DFT results

EuGe2-type CaSi2 in P-3m1, (11-20) surface, 9.7 Å film | PBE | surface energy γ 0.80 J/m²
Co5Pt in P2/m, (001) surface, 18.4 Å film | PBEsol | net spin moment 1.50 Bohr magnetons per atom
In2SeS, point defect Sb_Se in a sheet, doped with 11.1% antimony | PBEsol (remark: doubtful) | E_vac − EF 5.54 eV
(11-20) Sn4C3Ge surface in R3m, no. 160, 9.4 Å thin film | PBE | nearest-neighbor distance averaged over all atoms 2.244 Å | z_max − z_min of the slab's atomic positions 9.377 Å | shortest interatomic distance d_min 2.112 Å
Zr3Se4Te2 in P3m1, neutral Te vacancy (site 1 of 2), 36-atom cell, from the pure elements | PET-MAD-S 1.6 (machine-learned potential) (remark: doubtful: it includes the strain energy of another functional's geometry) | E_form 2.56 eV
MoW2S3Te3, two-dimensional (2D) nanosheet | Stillinger-Weber (force field) (remark: doubtful: the cell and its end members may not have kept one structure) | mixing energy relative to isostructural MoSTe and WSTe sheets -0.008 meV per atom
NbVO5 in P2/m, no. 10 | PBE+U | electron effective mass m* 1.40 m0
Zr2GeSiO8 in I-4, no. 82, neutral point defect Si_Zr (site 2 of 2), relative to the pure elements, supercell of 24 atoms | PBEsol (remark: doubtful: it includes the strain energy of another functional's geometry) | E_form 5.34 eV